With DFT-HSE06, we obtain for trigonal Ba3 Bi4 Cu2 Mg2 (P$\bar{3}$m1, trigonal) (+2% biaxial strain parallel to (0001)) a calculated direct band gap of 0.449 eV.
Calculations on C16H10HgN4S4 (C2) with DFT (LDA) yield a calculated direct band gap of 2.405 eV.
Calculations on triclinic C$_{10}$H$_{10}$O$_4$S$_2$ (P$\bar{1}$, triclinic) (6 GPa) with DD-r²SCANH yield a calculated direct band gap of 4.874 eV.
Calculations on ZnAl2O4 spinel (Fd-3m) (+1.5% shear strain between [001] and [110]) with DFT-HSE06 yield a calculated direct band gap of 5.887 eV, a m$_h$* (harmonic average over directions) of 0.977 m_0, an E(ε) − E(0) of 0.995 meV per atom and a τ of 2.256 GPa.
With DFT-HSE06, we obtain for triclinic Ag1 Au1 Ba1 Se1 Si1 Te3 (P1, triclinic) a calculated direct band gap of 0.937 eV and a m$_h$* (harmonic average over directions) of 0.325 m_0.
Calculations on trigonal Nb1 O9 Sr3 Ta1 Zn1 (P3m1, trigonal) with GW (G₀W₀@r²SCAN) yield a calculated direct band gap of 5.201 eV.
With DSH, we obtain for monoclinic Hg1 Mg2 Te4 Zn1 (Cm, monoclinic) a calculated direct band gap of 2.059 eV.
Calculations on PdSi3P4 (I-42m) with SCAN yield a calculated direct band gap of 0.849 eV.